Calculated properties

Calculations on MnHg3Se4 (P-43m) (+0.5% biaxial strain in the (111) plane) with HSE yield a highest spin magnetic moment among all atomic sites of 4.444 μB.